First-principles data

Within r²SCAN, LiSc3Sb4 in Pm-3m is found to have a G-modulus of 18 GPa and a modulus of elasticity in tension of 50 GPa.

Within r2SCAN+U, PbBiFeHfO6 in R3 is found to have a G-modulus of 54 GPa and a modulus of elasticity in tension of 140 GPa.

Within r²SCAN, Tc6RuPt in P-6m2 is found to have a G-modulus of 170 GPa and a modulus of elasticity in tension of 431 GPa.

BaHg2Zn2S5 in P2221 was studied in r2SCAN+rVV10, where its G-modulus equals 24 GPa and its modulus of elasticity in tension equals 63 GPa.

Within r²SCAN, ZnB2Se4 in I-4 is found to have a G-modulus of 45 GPa and a modulus of elasticity in tension of 112 GPa.

YPdSi2 in Cmcm was studied in r2SCAN+rVV10, where its G-modulus equals 59 GPa and its modulus of elasticity in tension equals 152 GPa.

Within r²SCAN, Sc3ZnO in Pm-3m is found to have a G-modulus of 83 GPa and a modulus of elasticity in tension of 199 GPa.

Sr2Ru3O8 in C2/m was studied in r²SCAN, where its G-modulus equals 30 GPa and its modulus of elasticity in tension equals 85 GPa.

Within r2SCAN+rVV10, ordered NaSn0.5Ge0.5Br3 in R3 is found to have a G-modulus of 4 GPa and a modulus of elasticity in tension of 10 GPa.

Mg5Al16O3 in I4mm was studied in r²SCAN, where its G-modulus equals 44 GPa and its modulus of elasticity in tension equals 109 GPa.

Fe3OF5 in Cmmm was studied in r2SCAN+U, where its G-modulus equals 43 GPa and its modulus of elasticity in tension equals 115 GPa.

Within PBEsol, Zr4Mo3Re3Tc2 in P-6m2 is found to have a G-modulus of 55 GPa and a modulus of elasticity in tension of 152 GPa.

KBaAs in F-43m was studied in r2SCAN+rVV10, where its G-modulus equals 12 GPa and its modulus of elasticity in tension equals 30 GPa.

Within r²SCAN, Ag2BeSiO4 in I-4 is found to have a G-modulus of 45 GPa and a modulus of elasticity in tension of 123 GPa.

LaCuSbO in P4/nmm was studied in r2SCAN+rVV10, where its G-modulus equals 26 GPa and its modulus of elasticity in tension equals 70 GPa.

Within r²SCAN, NH4In4I5 in P-4 is found to have a G-modulus of 5 GPa and a modulus of elasticity in tension of 14 GPa.

BaAcScZrO6 in P1 was studied in r²SCAN, where its G-modulus equals 80 GPa and its modulus of elasticity in tension equals 205 GPa.

Within r2SCAN+rVV10, Si3O6S in Cmm2 is found to have a G-modulus of 27 GPa and a modulus of elasticity in tension of 61 GPa.

Al2(CN2)3 in R-3c was studied in r2SCAN+rVV10, where its G-modulus equals 56 GPa and its modulus of elasticity in tension equals 145 GPa.

Within r2SCAN+rVV10, OsBeSi in I4mm is found to have a G-modulus of 211 GPa and a modulus of elasticity in tension of 498 GPa.

Mg4ThS6 in Cmcm was studied in r²SCAN, where its G-modulus equals 46 GPa and its modulus of elasticity in tension equals 115 GPa.

ThTe2S in Cmcm was studied in r2SCAN+rVV10, where its G-modulus equals 23 GPa and its modulus of elasticity in tension equals 59 GPa.

Within r²SCAN, Y2SnS5 in Imm2 is found to have a G-modulus of 23 GPa and a modulus of elasticity in tension of 58 GPa.

Within r2SCAN+U, infinite-layer SrCuO2 in P4/mmm is found to have a G-modulus of 74 GPa and a modulus of elasticity in tension of 185 GPa.

LiAgIn2Te4 in P2221 was studied in r²SCAN, where its G-modulus equals 13 GPa and its modulus of elasticity in tension equals 34 GPa.

Within r²SCAN, Ge4WO11 in P-1 is found to have a G-modulus of 126 GPa and a modulus of elasticity in tension of 314 GPa.

Within r²SCAN, LaPdBi in F-43m is found to have a G-modulus of 35 GPa and a modulus of elasticity in tension of 90 GPa. Experimentally, it has a Young's modulus of 83 GPa (half-Heusler, polycrystal, spark plasma sintered, PEM).

LiFeP in P4/nmm was studied in PBEsol, where its G-modulus equals 54 GPa and its modulus of elasticity in tension equals 133 GPa.

Within r2SCAN+rVV10, Pt2SiS6 in Pnnm is found to have a G-modulus of 47 GPa and a modulus of elasticity in tension of 125 GPa.

CuPd3O4 in Cmmm was studied in r2SCAN+U, where its G-modulus equals 39 GPa and its modulus of elasticity in tension equals 110 GPa.

Within r²SCAN, ScMnPd2 in P4/mmm is found to have a G-modulus of 37 GPa and a modulus of elasticity in tension of 101 GPa.

Within r²SCAN, AgGa2Si2As5 in C2 is found to have a G-modulus of 41 GPa and a modulus of elasticity in tension of 105 GPa.